Calculated properties

a bilayer of GaSe-type Ga2SSe (S-Ga-Ga-Se from the bottom) on HfS2 in AbC BccB stacking, sites lettered from the bottom, anions in capitals, strained to a common lattice / HSE06 on r2SCAN+rVV10 geometries (remark: not checked against measurements) / computed bandgap energy 1.68 eV